At the harmonic transition-state theory on optB88-vdW//rev-vdW-DF2 level, the reaction CH3C(CH2)C(CH2)(CH3)O* → dmbd* + O* on Ru(0001) (dmbd: 2,3-dimethylbutadiene) (remark: the same calculation in rev-vdW-DF2 missed its lab check on barriers) shows a log10 of the forward rate constant in s⁻¹ (200 °C) of 9.1, a log10 of the forward rate constant in s⁻¹ (300 °C) of 9.8, a log10 of the forward rate constant in s⁻¹ (400 °C) of 10.3 and a log10 of the backward rate constant in s⁻¹ (300 °C, per site at unit coverages) of -1.5.
At the harmonic transition-state theory on rev-vdW-DF2 level, the CH2C(C)O* + O* → CHC(C)O* + OH* step on the (111) surface of Mo (remark: this method missed its lab check on barriers; the barrier may be too low, as DFT didn't follow the whole path) shows a log10 of the forward rate constant in s⁻¹ (200 °C, per site at unit coverages) of 0.4, a log10 of the forward rate constant in s⁻¹ (300 °C, per site at unit coverages) of 2.5, a log10 of the forward rate constant in s⁻¹ (400 °C, per site at unit coverages) of 4.0 and a log10 of the backward rate constant in s⁻¹ (300 °C, per site at unit coverages) of 6.3.